Calculated properties

DFT-PBEsol predicts that Ir8Pt (#139) has a mean atomic volume of 14.2 Å3/atom.
DFT (r2SCAN) predicts that CMo2Zn (#166) has a bulk modulus K of 184 GPa.
PET-OMat-S (machine-learned potential) gives AsBiBr2Ca8Te4 (#21) a bulk modulus K of 34 GPa.
DFT (LDA) predicts that HfPt2Si6TiZr2 (#8) (cell parameters taken from HfTiZr2Ni2Si6) has an electronic DOS in a window of about ±0.4 eV centered on the Fermi energy of 0.586 states/eV per atom.
HSE06+D3 predicts that CSe2 (Pbcn) (at 3 GPa) has a ρ_calc of 3.863 g/cm^3, an average nearest-neighbor distance of 1.683 angstrom and a minimum C–neighbor distance d_min of 1.683 angstrom.
DFT (r2SCAN) gives MgInVCl6 (P312) an enthalpy of formation of -1.63 eV/atom.
hybrid DFT (HSE06) predicts that AlMoNb2 (#131) (remark: doubtful: it includes the strain energy of another functional's geometry) has a total-energy difference E − E(ordered Fm-3m) of -38.03 meV/atom.
DFT-PBEsol gives Cs3H3MoO3 (#146) ([1-100] axis strained uniaxially by +1%) an E_strained − E_unstrained of 0.132 meV/atom and a σ (uniaxial, tension positive) of 0.289 GPa.